polar orthorhombic (Pca21) Hf0.5Zr0.5O2 with Si on 6.25% of the cation sites, (111) film at -2% biaxial strain, one quasi-random Hf15Zr15Si2O64 cell, uniform polarization reversal with the polar and spacer layers swapping roles | r2SCAN+rVV10 (remark: not checked against measurements) | relative energy of the reversed state (initial state = 0, dopants not redistributed): -0.6 meV per formula unit | spontaneous polarization Ps (half the switched charge along c): 41.1 μC cm⁻² | spontaneous polarization Ps perpendicular to the film plane: 24.7 μC cm⁻²
polar Pca2₁ HfO2 containing Mg on 3.12% of cation sites together with compensating O-site vacancies on 1.56% of O sites, (111) film at +1% biaxial strain, one quasi-random Hf31MgO63 cell, uniform polarization reversal with the polar and spacer layers swapping roles | DFT (PBEsol) (remark: not checked against measurements) | relative energy of the reversed state (initial state = 0, dopants not redistributed): 15.3 meV per formula unit | spontaneous polarization Ps (half the switched charge along c): 49.1 μC cm⁻²
polar orthorhombic (Pca21) HfO2 with Ce on 18.8% of the cation sites, stress-free, one quasi-random Hf26Ce6O64 cell, uniform polarization reversal with the polar and spacer layers swapping roles | DFT (PBEsol) (remark: not checked against measurements) | relative energy of the reversed state (initial state = 0, dopants not redistributed): 1.3 meV per formula unit | spontaneous polarization Ps (half the switched charge along c): 45.5 μC cm⁻²
polar Pca2₁ HfO2 containing Gd on 6.25% of cation sites together with compensating O-site vacancies on 1.56% of O sites, stress-free, one quasi-random Hf30Gd2O63 cell, uniform polarization reversal with the polar and spacer layers swapping roles | DFT (PBEsol) (remark: not checked against measurements) | relative energy of the reversed state (initial state = 0, dopants not redistributed): 18.3 meV per formula unit | spontaneous polarization Ps (half the switched charge along c): 48.9 μC cm⁻²
wurtzite AlN doped with 50% Sc on the cation sites, with the dopants aligned in continuous columns along the c axis, stress-free, Al24Sc24N48 cell, uniform polarization reversal through the layered hexagonal structure | DFT (PBEsol) (remark: not checked against measurements) | relative energy of the reversed state (initial state = 0, dopants not redistributed): -0.1 meV per formula unit
polar Pca2₁ phase of HfO2 with 6.25 cat.% Ca and 6.25 cat.% Mo, stress-free, one quasi-random Hf28Ca2Mo2O64 cell, uniform polarization reversal with the polar and spacer layers swapping roles | r2SCAN meta-GGA (remark: not checked against measurements) | relative energy of the reversed state (initial state = 0, dopants not redistributed): -3.9 meV per formula unit | spontaneous polarization Ps (half the switched charge along c): 51.0 μC cm⁻²
polar orthorhombic (Pca21) ZrO2 with Sc on 12.5% of the cation sites and Nb on 12.5% of the cation sites, stress-free, one quasi-random Zr24Sc4Nb4O64 cell, uniform polarization reversal with the polar and spacer layers swapping roles | DFT (PBEsol) (remark: not checked against measurements) | relative energy of the reversed state (initial state = 0, dopants not redistributed): 2.8 meV per formula unit | spontaneous polarization Ps (half the switched charge along c): 55.1 μC cm⁻²
polar Pca2₁ phase of Hf0.5Zr0.5O2 with 6.25 cat.% Lu and 6.25 cat.% Ta, stress-free, one quasi-random Hf14Zr14Lu2Ta2O64 cell, uniform polarization reversal with the polar and spacer layers swapping roles | r2SCAN meta-GGA (remark: not checked against measurements) | relative energy of the reversed state (initial state = 0, dopants not redistributed): -1.8 meV per formula unit | spontaneous polarization Ps (half the switched charge along c): 51.8 μC cm⁻²
polar Pca2₁ Hf0.5Zr0.5O2 containing Al on 6.25% of cation sites together with compensating O-site vacancies on 1.56% of O sites, (111) film at 0% biaxial strain, one quasi-random Hf15Zr15Al2O63 cell, uniform polarization reversal with the polar and spacer layers swapping roles | r2SCAN+rVV10 (remark: not checked against measurements) | relative energy of the reversed state (initial state = 0, dopants not redistributed): 22.9 meV per formula unit | spontaneous polarization Ps (half the switched charge along c): 41.2 μC cm⁻² | spontaneous polarization Ps perpendicular to the film plane: 24.0 μC cm⁻²
Pca2_1 ZrO2:Mo with 12.5% Mo and 6.25% charge-compensating vacancies, both on the cation sublattice, stress-free, one quasi-random Zr26Mo4O64 cell, uniform polarization reversal with the polar and spacer layers swapping roles | DFT-LDA (remark: not checked against measurements) | relative energy of the reversed state (initial state = 0, dopants not redistributed): 5.0 meV per formula unit | spontaneous polarization Ps (half the switched charge along c): 50.4 μC cm⁻²
polar Pca2₁ Hf0.5Zr0.5O2 containing Sc on 6.25% of cation sites together with compensating O-site vacancies on 1.56% of O sites, (001) film at +2% biaxial strain, one quasi-random Hf15Zr15Sc2O63 cell, uniform polarization reversal with the polar and spacer layers swapping roles | r2SCAN+rVV10 (remark: not checked against measurements) | relative energy of the reversed state (initial state = 0, dopants not redistributed): 5.9 meV per formula unit | spontaneous polarization Ps (half the switched charge along c): 42.8 μC cm⁻²
polar orthorhombic (Pca21) ZrO2 with Ge on 9.38% of the cation sites, stress-free, one quasi-random Zr29Ge3O64 cell, uniform polarization reversal with the polar and spacer layers swapping roles | r2SCAN+rVV10 (remark: not checked against measurements; the polar phase is strongly distorted) | relative energy of the reversed state (initial state = 0, dopants not redistributed): -1.0 meV per formula unit | spontaneous polarization Ps (half the switched charge along c): 36.4 μC cm⁻²
polar orthorhombic (Pca21) ZrO2 with Gd on 3.12% of the cation sites, Ga on 3.12% of the cation sites and compensating vacancies on 1.56% of the O sites, stress-free, one quasi-random Zr30GdGaO63 cell, uniform polarization reversal through the tetragonal structure | DFT (PBEsol) (remark: not checked against measurements) | relative energy of the reversed state (initial state = 0, dopants not redistributed): 17.9 meV per formula unit | spontaneous polarization Ps (half the switched charge along c): 43.3 μC cm⁻²
polar Pca2₁ HfO2 containing Ca on 3.12% of cation sites together with compensating O-site vacancies on 1.56% of O sites, (001) film at +3% biaxial strain, one quasi-random Hf31CaO63 cell, uniform polarization reversal through the tetragonal structure | r2SCAN+rVV10 (remark: not checked against measurements; the tetragonal structure is no minimum here, so the path may pass by others) | relative energy of the reversed state (initial state = 0, dopants not redistributed): 10.9 meV per formula unit | spontaneous polarization Ps (half the switched charge along c): 37.6 μC cm⁻²
polar Pca2₁ phase of Hf0.5Zr0.5O2 with 6.25 cat.% Ti, (001) film at -2% biaxial strain, one quasi-random Hf15Zr15Ti2O64 cell, uniform polarization reversal with oxygen crossing the cation planes, through Pbcm | DFT-LDA (remark: not checked against measurements) | relative energy of the reversed state (initial state = 0, dopants not redistributed): 0.3 meV per formula unit | spontaneous polarization Ps (half the switched charge along c): 66.0 μC cm⁻²